With DFT (PBEsol), we obtain for Pt substituting for Ni (next to 4 Fe, 4 Mn and 4 Ni) in Mn2Fe3Pd3Ni2 in P4mm (12.5% Pt) (remark: not the ground state) a lattice constant a of 2.694 Å, a lattice constant c of 17.65 Å, a mean distance from the doped site to its 12 nearest neighbours of 2.619 Å and a change in volume per atom of 1.125 %.
With DFT (r2SCAN), we obtain for Mg3Pd3Ga2 in Cmcm a lattice constant a of 4.183 Å, a lattice constant b of 9.937 Å, a lattice constant c of 13.11 Å, a density of 6.480 g/cm³, a mean distance to the nearest neighbour of 2.591 Å and a shortest distance between two atoms of 2.507 Å.
With DFT (r2SCAN), we obtain for Tl_Hg in AgHg2BS4 in Pmn21 (sublattice concentration 1/8) a lattice constant a of 7.791 Å, a lattice constant b of 6.668 Å, a lattice constant c of 6.504 Å, a mean distance from the doped site to its 4 nearest neighbours of 2.738 Å and a change in volume per atom of 1.425 %.
With DFT (r2SCAN), we obtain for Zn_Al in CuAlSe2 in R3m (sublattice concentration 1/7) a lattice constant a of 3.955 Å, a lattice constant c of 19.31 Å, a mean distance from the doped site to its 4 nearest neighbours of 2.503 Å and a change in volume per atom of -0.125 %.
Calculations on Mg2Cd2ZnS5 in Cm with hybrid DFT (HSE06) yield a lattice constant a of 13.36 Å, a lattice constant b of 4.026 Å, a lattice constant c of 9.883 Å, a density of 3.579 g/cm³, a mean distance to the nearest neighbour of 2.430 Å and a β of the conventional cell of 119.4 °.
With r2SCAN+rVV10, we obtain for W_Sn (site 1 of 2) in SnS2 in R-3m (sublattice concentration 1/12) a lattice constant a of 3.660 Å, a lattice constant c of 53.21 Å, a mean distance from the doped site to its 6 nearest neighbours of 2.422 Å and a change in volume per atom of -0.988 %.
Calculations on Mo_Hf in HfTe in P4/nmm (sublattice concentration 1/16) with r2SCAN+D3(BJ) yield a lattice constant a of 3.690 Å, a lattice constant c of 7.346 Å, a mean distance from the doped site to its 9 nearest neighbours of 2.960 Å and a change in volume per atom of 1.469 %.
Calculations on Sn substituting for Al (12-fold site) in Co5Al6 in C2/m (1 in 18) with DFT (r2SCAN) yield a lattice constant a of 6.887 Å, a lattice constant b of 12.07 Å, a lattice constant c of 4.012 Å, a mean distance from the doped site to its 12 nearest neighbours of 2.695 Å and a change in volume per atom of 1.606 %.
With DFT (r2SCAN), we obtain for MgPd3P in P21/m a lattice constant a of 5.833 Å, a lattice constant b of 3.943 Å, a lattice constant c of 6.913 Å, a density of 7.954 g/cm³, a mean distance to the nearest neighbour of 2.364 Å and a β of the conventional cell of 100.4 °.
With DFT (r2SCAN), we obtain for Ga5Al3N4P4 in Pm a lattice constant a of 6.072 Å, a lattice constant b of 3.500 Å and a lattice constant c of 11.53 Å.
Calculations on MnNiN2 in I-42d with DFT (r2SCAN) yield a lattice constant a of 4.276 Å, a lattice constant c of 8.431 Å, a density of 6.103 g/cm³, a mean distance to the nearest neighbour of 1.815 Å and a shortest distance between two atoms of 1.784 Å.
With r2SCAN+D3(BJ), we obtain for Cl_Se (site 4 of 5) in Ga7AlTe3Se5 in P3m1 (6.67% Cl substitution) a lattice constant a of 3.887 Å, a lattice constant c of 32.74 Å, a mean distance from the doped site to its 3 nearest neighbours of 2.594 Å and a change in volume per atom of 0.070 %.
Calculations on In_V in tetragonal LaVO4 in I41/amd (sublattice concentration 1/6) with DFT (r2SCAN) yield a lattice constant a of 7.448 Å, a lattice constant c of 6.699 Å, a mean distance from the doped site to its 4 nearest neighbours of 2.014 Å and a change in volume per atom of 1.895 %.
Calculations on Cd_Zn (site 2 of 4) in BeZn7Te8 in Amm2 (sublattice concentration 1/14) with DFT (r2SCAN) yield a lattice constant a of 8.619 Å, a lattice constant b of 8.608 Å, a lattice constant c of 12.14 Å, a mean distance from the doped site to its 4 nearest neighbours of 2.801 Å and a change in volume per atom of 1.314 %.
Calculations on Pb_Al in MgAu4Zn2Al in R-3m (sublattice concentration 1/4) with DFT (r2SCAN) yield a lattice constant a of 4.557 Å, a lattice constant c of 22.32 Å, a mean distance from the doped site to its 8 nearest neighbours of 2.964 Å and a change in volume per atom of 3.598 %.
Calculations on Mg substituting for In (next to 5 Te) in In4SSe2Te3 in Cm (1 in 12) with rVV10 yield a lattice constant a of 7.312 Å, a lattice constant b of 4.090 Å, a lattice constant c of 19.95 Å, a mean distance from the doped site to its 5 nearest neighbours of 2.895 Å and a change in volume per atom of -1.242 %.